1. SiCl4 adsorbed on hydroxylated bixbyite Y2O3(111), with 3.1 bridging OH per nm², coverage 0.52 per nm², intact: HSE06-D3//r²SCAN+rVV10 (remark: not checked against measurements; at best metastable, as a reacted form is lower in r2SCAN+rVV10) adsorption energy (negative if bound) -2.38 eV
2. dissociation of GeCl(OH)2 into Ge(OH)2 and Cl in the gas phase: PBE0-D3(BJ)//ωB97X-D3(BJ) (remark: not checked against measurements) ΔE_diss(0 K) 1.97 eV
3. amorphous Si3N4 surface with 4.3 NH2 nm⁻² and 4.3 NH nm⁻², Mo(CO)6 adsorbed on a full inhibitor layer of pivalic acid (bound by tBuCOOH + NH2* → C5H9O2* + NH3; 3.4 per nm²), less one molecule per cell,, 1.16 nm² cell: rev-vdW-DF2//r²SCAN+rVV10 (remark: not checked against measurements; one patch of a glass that a learned potential made; the slab has a lower form) non-dissociative adsorption energy (negative if bound) -0.51 eV
4. Mn substituting for Al at the (211) twin boundary in θ-CuAl2, 1.36 solute atoms per nm²: DFT-PBEsol (remark: may include another fault beside the boundary) magnetic moment of the Mn impurity 3.08 Bohr magnetons
5. HCl/Ge(100) at a coverage of 3.1 HCl per nm², starting from the clean p(2×2) buckled-dimer surface, 1.28 nm² cell: r²SCAN+rVV10 (remark: from a provisional projection) mean ICOHP of the intact Ge–Ge back bonds before modification, for surface Ge bonded to 1 Cl of the added atoms -4.59 eV, final-state average ICOHP of the unbroken back bonds to Ge of surface Ge atoms having 1 added Cl neighbours -5.04 eV
6. SiOₓ glass (x = 1.5, simulated as Si44O66), reaction Si-O + HF → Si-F + H-O of one molecule with one Si-O bond, at one 1.64 Å bond picked as typical, with the attacked Si bonded to 4 O, and the leaving O to 2 Si at an angle of 124° to the bond: r²SCAN on r²SCAN+rVV10 geometries (remark: barely checked against measurements; the glass is a bond-switching model; probably about 0.2 eV too low, to judge by coupled cluster on molecules; the highest of 2 saddles) transition state energy E_TS (referenced to the free gas and pristine glass) 1.19 eV, barrier to reaction from the molecule's energetically most favourable state beside the bond 1.58 eV
7. dissociative electron attachment to gas-phase FeI2 yielding I⁻ and FeI: r²SCAN-D4//ωB97X-D3(BJ) (remark: not checked against measurements; a ground state's spin is unsure) reaction threshold energy from thermochemistry at 0 K 0.44 eV
8. vitreous SrTiO3, reaction Ti-O + H2O → Ti-OH + H-O of one molecule with one Ti-O bond, at one 1.96 Å bond picked for a low product, with the attacked Ti bonded to 5 O, and the leaving O to 2 Ti and 1 Sr at angles of 103° and 121° to the bond: rev-vdW-DF2 on r²SCAN+rVV10 geometries (remark: not checked against measurements; a learned potential made the glass; other bonds change too; the search is unsure in glasses with a metal) pre-reactive complex energy relative to the separated reactants (free molecule and empty glass) 0.15 eV